DFT results

crystal; case; method; remark; ⁶⁷Zn NMR quadrupolar coupling parameter C_Q [MHz]
amorphous InGaZnO4 of low density (4.75 g/cm³); "Zn atom (bonded to 4 O; 3.12 Å from the defect) at an O vacancy (charge +2; the missing O was bonded to 1 In and 3 Zn; nearest metals In at 2.0 Å, Zn at 2.0 Å, Zn at 2.3 Å, Zn at 3.1 Å and Zn at 3.2 Å)"; HSE06 on r2SCAN geometries; "such values missed their lab check; a learned potential made the glass"; 8.0